Simulation summary

Zn2GeS4 [I-42m] was studied in AMSET without the carriers' screening of phonons (r2SCAN's bands fitted to HSE06's, with spin-orbit coupling), where its share of polar phonons in the pure crystal's scattering of electrons at 300 K equals 96 %, its ratio of the best axis's peak power factor with electrons at 300 K by AMSET to the worst axis's at that doping equals 1.3, its peak power factor with electrons at 300 K by AMSET along the best axis equals 2.4 μW/(cm K²), its conductivity with 10¹⁹ electrons per cm³ at 300 K by AMSET equals 107 S/cm and its mobility with 10¹⁹ electrons per cm³ at 300 K by AMSET equals 67 cm²/(V s).

arsenopyrite-type RuSbTe [P2$_{1}$/c] was studied in AMSET without the carriers' screening of phonons (r2SCAN's bands fitted to HSE06's, with spin-orbit coupling), where its share of polar phonons in the pure crystal's scattering of electrons at 300 K equals 73 %, its ratio of the best axis's peak power factor with electrons at 300 K by AMSET to the worst axis's at that doping equals 1.9, its peak power factor with electrons at 300 K by AMSET along the best axis equals 29.3 μW/(cm K²), its conductivity with 10¹⁹ electrons per cm³ at 300 K by AMSET equals 18 S/cm and its mobility with 10¹⁹ electrons per cm³ at 300 K by AMSET equals 11 cm²/(V s).